[r²SCAN] CuAl2BiSe2 (space group I-4m2) (remark: without LO-TO splitting): ω_max(Γ) = 368 cm⁻¹
[GGA-PBEsol] MoPd₃ (space group I4/mmm, tetragonal) (remark: without LO-TO splitting): ω_max(Γ) = 226 cm⁻¹
[r²SCAN] CsLiSnF6 (space group P312) (remark: without LO-TO splitting): ω_max(Γ) = 565 cm⁻¹
[HSE06+D3] Y₂O₂BrI (space group P4mm, tetragonal), sheared by +4.5% between the [110] and [001] axes (remark: without LO-TO splitting): ω_max(Γ) = 537 cm⁻¹
[PET-OMat-S (machine-learned potential)] TiIrGe (space group P6̄m2, hexagonal), [0001] axis strained uniaxially by -1.5% (remark: without LO-TO splitting): ω_max(Γ) = 255 cm⁻¹
[MACE-MPA-0+D3(BJ) (machine-learned potential)] Rb₂NaAgTiS₄ (space group C222, orthorhombic) (remark: without LO-TO splitting): ω_max(Γ) = 395 cm⁻¹
[r²SCAN] AuIn₃As₂Te₂ (space group P4̄m2, tetragonal) (remark: without LO-TO splitting): ω_max(Γ) = 207 cm⁻¹
[HSE] PdTe₂ (palladium ditelluride) (space group Pnnm, orthorhombic), in the NiTe₂ lattice (remark: without LO-TO splitting): ω_max(Γ) = 202 cm⁻¹
[HSE03] KCuO (space group Cmcm) (remark: without LO-TO splitting): ω_max(Γ) = 620 cm⁻¹
[PET-MAD-S 1.6 (machine-learned potential)] Hf₄CuZnN₂ (space group P6̄m2, hexagonal) (remark: without LO-TO splitting): ω_max(Γ) = 508 cm⁻¹
[vdW-DF-C09] CaMgSe₂ (space group R3̄m, rhombohedral) (remark: without LO-TO splitting): ω_max(Γ) = 297 cm⁻¹
[rVV10] HfPtSe₃Te (space group P3m1, trigonal), biaxially strained by +0.75% in the (0001) plane (remark: without LO-TO splitting): ω_max(Γ) = 198 cm⁻¹
[GGA-PBEsol] Co₂HfGa (space group P4/mmm, tetragonal), biaxially strained by -3% in the (001) plane (remark: without LO-TO splitting): ω_max(Γ) = 256 cm⁻¹
[PET-OMat-S (machine-learned potential)] CaMgAgY (space group F4̄3m, cubic) (remark: without LO-TO splitting): ω_max(Γ) = 216 cm⁻¹
[CHGNet 0.3.0+D3(BJ) (machine-learned potential)] NaIn₃P₂Te₂ (space group P4̄m2, tetragonal), -3% biaxial strain parallel to (001), zero out-of-plane strain (remark: without LO-TO splitting): ω_max(Γ) = 253 cm⁻¹
[MEAM (force field)] L12 Ni₃Co (remark: without LO-TO splitting): ω_max(Γ) = 317 cm⁻¹
[GGA-PBEsol] Mg₃Y₆Cu₂Ni (space group Cmmm, orthorhombic), +1% biaxial strain parallel to (010), zero out-of-plane strain (remark: without LO-TO splitting): ω_max(Γ) = 214 cm⁻¹
[GGA-PBEsol] LaAlGa₂O₆ (space group R3̄, rhombohedral) (remark: without LO-TO splitting): ω_max(Γ) = 635 cm⁻¹
[optB88-vdW] SiTe (silicon monotelluride) (space group Cmc2₁, orthorhombic) (remark: without LO-TO splitting): ω_max(Γ) = 477 cm⁻¹
[GGA-PBEsol] Ta2V2CN (space group P-3m1) (remark: without LO-TO splitting): ω_max(Γ) = 704 cm⁻¹
[r²SCAN] BaS₃ (barium trisulfide) (space group Aea2, orthorhombic), [010] axis strained uniaxially by +2.4% (remark: without LO-TO splitting): ω_max(Γ) = 477 cm⁻¹
[SevenNet-l3i5+D3(BJ) (machine-learned potential)] Ag₂CdSiSe₄ (space group I4̄2m, tetragonal) (remark: without LO-TO splitting): ω_max(Γ) = 409 cm⁻¹
[PET-OMat-S (machine-learned potential)] In₄NAs₃ (space group R3m, rhombohedral), biaxially strained by -1.6% in the (0001) plane (remark: without LO-TO splitting): ω_max(Γ) = 466 cm⁻¹
[r²SCAN] MgHg₃SSe₂Te (space group Cm, monoclinic) (remark: without LO-TO splitting): ω_max(Γ) = 329 cm⁻¹